DFT results

With r²SCAN, we obtain for monoclinic TiV₅C₆ (C2/m, monoclinic) an electrical resistivity due to phonon scattering at 300 K in the direction of highest conductivity, calculated with r²SCAN of 39.75 μΩ·cm.
Calculations on V2SiC (P63/mmc) with r²SCAN yield an electrical resistivity due to phonon scattering at 300 K in the direction of highest conductivity, calculated with r²SCAN of 21.59 μΩ·cm.
With r²SCAN, we obtain for tetragonal WSi₂ an electrical resistivity due to phonon scattering at 300 K in the direction of highest conductivity, calculated with r²SCAN of 8.56 μΩ·cm, a ρ_max/ρ_min over crystal directions in r2SCAN of 1.49, a ρ_ph(77 K) from Ziman's formula with r2SCAN of 0.99 μΩ·cm, a phonon-limited temperature coefficient of resistivity α (r2SCAN, 300 K) of 0.420 % per K, a τ_Drude (300 K, r2SCAN) of 60.2 fs and a ħω_p (r²SCAN) of 2.72 eV. Experimentally, it has a plasma energy of 1.7 eV (in the basal plane, optical).
With r²SCAN, we obtain for hexagonal PrNiAs (P6₃/mmc, hexagonal) an electrical resistivity due to phonon scattering at 300 K in the direction of highest conductivity, calculated with r²SCAN of 40.02 μΩ·cm.
Calculations on orthorhombic Ti₂VC₃ (Immm, orthorhombic) with r²SCAN yield an electrical resistivity due to phonon scattering at 300 K in the direction of highest conductivity, calculated with r²SCAN of 24.25 μΩ·cm, a ρ_max/ρ_min over crystal directions in r2SCAN of 1.37, a ρ_ph(77 K) from Ziman's formula with r2SCAN of 1.91 μΩ·cm, a phonon-limited temperature coefficient of resistivity α (r2SCAN, 300 K) of 0.467 % per K, a τ_Drude (300 K, r2SCAN) of 8.0 fs and a ħω_p (r²SCAN) of 4.71 eV.
Calculations on monoclinic Sc₅O₆ (C2/m, monoclinic) with r²SCAN yield an electrical resistivity due to phonon scattering at 300 K in the direction of highest conductivity, calculated with r²SCAN of 15.64 μΩ·cm, a ρ_max/ρ_min over crystal directions in r2SCAN of 2.23, a Ziman resistivity ρ_e-ph at T = 77 K of 1.03 μΩ·cm, a phonon-limited temperature coefficient of resistivity α (r2SCAN, 300 K) of 0.459 % per K, a τ_Drude (300 K, r2SCAN) of 10.6 fs and a ħω_p (r²SCAN) of 4.64 eV.
With r²SCAN, we obtain for orthorhombic Ti₂ZnB₂ (Cmmm, orthorhombic) an electrical resistivity due to phonon scattering at 300 K in the direction of highest conductivity, calculated with r²SCAN of 12.49 μΩ·cm.
With r²SCAN, we obtain for orthorhombic Y₂Ni₃Si₅ (Ibam, orthorhombic) an electrical resistivity due to phonon scattering at 300 K in the direction of highest conductivity, calculated with r²SCAN of 19.24 μΩ·cm.
Calculations on orthorhombic PrSn₂ (Cmmm, orthorhombic) with r²SCAN yield an electrical resistivity due to phonon scattering at 300 K in the direction of highest conductivity, calculated with r²SCAN of 24.42 μΩ·cm.
With r²SCAN, we obtain for HfZr3N4 (R-3m) an electrical resistivity due to phonon scattering at 300 K in the direction of highest conductivity, calculated with r²SCAN of 16.34 μΩ·cm, a ρ_max/ρ_min over crystal directions in r2SCAN of 1.14, a ρ_ph(77 K) from Ziman's formula with r2SCAN of 1.81 μΩ·cm, a phonon-limited temperature coefficient of resistivity α (r2SCAN, 300 K) of 0.417 % per K, a τ_Drude (300 K, r2SCAN) of 4.4 fs and a ħω_p (r²SCAN) of 8.06 eV.
Calculations on Mg2InN (P63/mmc) with r²SCAN yield an electrical resistivity due to phonon scattering at 300 K in the direction of highest conductivity, calculated with r²SCAN of 29.78 μΩ·cm, a ρ_max/ρ_min over crystal directions in r2SCAN of 7.17, a ρ_ph(77 K) from Ziman's formula with r2SCAN of 9.12 μΩ·cm, a phonon-limited temperature coefficient of resistivity α (r2SCAN, 300 K) of 0.348 % per K, a τ_Drude (300 K, r2SCAN) of 4.9 fs and a ħω_p (r²SCAN) of 4.88 eV.
Calculations on ZrAgZn (P63/mmc) with r²SCAN yield an electrical resistivity due to phonon scattering at 300 K in the direction of highest conductivity, calculated with r²SCAN of 14.61 μΩ·cm.
With r²SCAN, we obtain for Pu2C3-type Th₂C₃ an electrical resistivity due to phonon scattering at 300 K in the direction of highest conductivity, calculated with r²SCAN of 128.22 μΩ·cm.
With r²SCAN, we obtain for V3GeC (Cmcm) an electrical resistivity due to phonon scattering at 300 K in the direction of highest conductivity, calculated with r²SCAN of 31.17 μΩ·cm.
With r²SCAN, we obtain for monoclinic Zr₅O₂ (C2/c, monoclinic) an electrical resistivity due to phonon scattering at 300 K in the direction of highest conductivity, calculated with r²SCAN of 57.37 μΩ·cm.
With r²SCAN, we obtain for cubic ThRu₃C (Pm-3m, cubic) an electrical resistivity due to phonon scattering at 300 K in the direction of highest conductivity, calculated with r²SCAN of 11.53 μΩ·cm.